Within HSE06, LaNiO2(O2) (space group P-1) is found to have a theoretical band gap Eg of 2.4 eV.
ZnPt(NH3)4(C2O4)2·4H2O (space group Immm) was studied in r2SCAN+rVV10, where its formation energy per atom equals -0.9 eV/atom.
Nb7Zn6 (space group R-3m) was studied in r2SCAN, where its per-atom electron population of the occupied Nb(4d) states equals 4.5, its EF-referenced center of mass of the occupied Nb 4d partial DOS equals -1.87 eV, its per-atom electron population of the occupied Zn(3d) states equals 9.9 and its EF-referenced center of mass of the occupied Zn 3d partial DOS equals -7.41 eV.
Within r2SCAN, LaNi2SbP (space group P4/nmm) is found to have a reflectivity (450 nm) of 44 %, a reflectivity (550 nm) of 47 %, a reflectivity (633 nm) of 49 % and a reflectivity (650 nm) of 49 %.
SrAl5 (space group P6/mmm) was studied in r2SCAN, where its unscreened plasma energy of the conduction electrons equals 6.48 eV, its minimum Drude plasma frequency over polarization directions equals 5.89 eV, its position of the lowest plasmon resonance equals 13.11 eV, its quasi-static Q_LSPR (−ε1/ε2) at 633 nm equals 0.45, its αs (opaque sample) equals 26 % and its visible light transmittance of a 10 nm film equals 13 %.
Within r2SCAN, PdPt5 (space group Cmmm) is found to have an imaginary part of the dielectric constant due to interband transitions at 0.5 eV of 109, an imaginary part of the dielectric constant due to interband transitions at 0.75 eV of 54, an imaginary part of the dielectric constant due to interband transitions at 1 eV of 38, an imaginary part of the dielectric constant due to interband transitions at 1.25 eV of 28, an imaginary part of the dielectric constant due to interband transitions at 1.5 eV of 23 and an imaginary part of the dielectric constant due to interband transitions at 2 eV of 15.
Ba2Ag3ZnSn4 (space group P-4m2) was studied in r2SCAN, where its electric field gradient Vzz at Ba equals 3.83 ×10²¹ V/m², its asymmetry parameter η of the Ba EFG tensor equals 0.52, its Ba quadrupolar coupling constant CQ (absolute value) equals 21.9 MHz, its maximum barium nuclear quadrupole resonance (NQR) frequency equals 11.4 MHz, its electric field gradient Vzz at Zn equals -1.75 ×10²¹ V/m² and its asymmetry parameter η of the Zn EFG tensor equals 0.00.
Within r2SCAN, Ni7GaP2 (space group I4/mmm) is found to have a L* of 81, an a* coordinate in CIELAB color space of 1, a b* of 4 and a chroma (C*ab) of 4.